Simulation summary

crystal & space group & system & functional & theoretical Eg [eV] \\
\hline
Al5P2As2Sb & Imm2 & - & AM05 & 0.60 \\
tetragonal RbKCa2Sb2 & P4mm & - & HSE06 & 2.14 \\
orthorhombic ScPdZn & Cmcm & - & HSE12 & 0.00 \\
hexagonal MoZr3Nb2N6 & P-6m2 & - & HSE06 & 0.00 \\
monoclinic Hf3TaPd2Si4 & Cm & - & optB88-vdW & 0.00 \\
tetragonal ScLa2Y & P4/mmm & - & HSEsol & 0.00 \\
BaCu2Sn2 & C2/m & - & SG4 & 0.00 \\
monoclinic ordered AlP0.5Sb0.5 & C2/m & fixed Ga2PSb cell & LDA (VWN) & 0.00 \\
monoclinic SrPb2O2Br2 & C2/m & fixed SrPb2O2Cl2 cell & rVV10 & 2.11 \\
Ca2CN2I2 & C2/m & - & vdW-DF-C09 & 3.65 \\
tetragonal TaMo5Ir2 & P-4m2 & - & OFR2 & 0.00 \\
KYSe2 & C2/m & - & HISS & 3.30 \\